{"formula": "Σ7 (0001) twist grain boundary in hcp Hf", "xc": "r²SCAN", "remark": "not checked against measurements", "work of separation W_sep to relaxed, clean crystal surfaces [J m⁻²]": 3.35, "ideal brittle fracture energy of the perfect lattice on the GB planes [J m⁻²]": 3.82}
{"formula": "(32-51)-twin boundary in A3-structured Zr", "xc": "r²SCAN", "remark": "not checked against measurements; r2SCAN puts another bulk phase lower; may depend on the cell's size", "work of separation W_sep to relaxed, clean crystal surfaces [J m⁻²]": 2.94}